| Formula | Space group | Theory | Highest plasma frequency [eV] | Ratio of the highest to the middle plasma frequency |
|---|---|---|---|---|
| Hf₃HgN | Cmcm, No. 63 | r2SCAN+rVV10 | 5.05 | 1.7 |
| LaMo₆Se₈ | R3̄, No. 148 | r2SCAN+rVV10 | 1.50 | 1.7 |
| CIrLu | P4/mmm, No. 123 | r2SCAN+rVV10 | 9.96 | 2.4 |
| Lu₇Ni₂Te₂ | Imm2, No. 44 | r2SCAN+rVV10 | 3.51 | 3.1 |